rev-vdW-DF2//r2SCAN+rVV10 gives ClF₃ adsorbed on hydroxylated bixbyite In₂O₃(111) with 3.4 × 10¹⁴ bridging OH per cm² (coverage 0.56 per nm², reacted: split into OFCl (with O from the surface, unbound) and 2 × F (on In), 2 Cl-F bonds opened) (remark: not checked against measurements; other products may be lower) a reactive chemisorption energy, gas-phase reference (negative = exothermic) of -2.59 eV.

r2SCAN predicts that an O atom (neighbours Ga at 2.01 Å (which has 4 O), Zn at 2.07 Å (4 O), In at 2.18 Å (4 O), In at 2.25 Å (6 O); 1.93 Å from the defect) at an O vacancy with one H 4.2 Å away (charge -1; as H on metal; the missing O was bonded to 2 In and 2 Ga; the metals nearest to the vacant site are In at 1.6 Å, Zn at 1.8 Å, Ga at 1.9 Å, Ga at 3.1 Å and Ga at 3.6 Å) in amorphous mixed oxide of indium, gallium and zinc in the atomic proportions 2:3:1 (remark: such values missed their lab check; a learned potential made the glass; it may ionize in a larger cell; metals trap two of the electrons, and in HSE06 such forms are almost never as stable as charge +1) has a ¹⁷O NMR quadrupolar coupling parameter C_Q of 2.49 MHz and an EFG asymmetry parameter η of 0.24.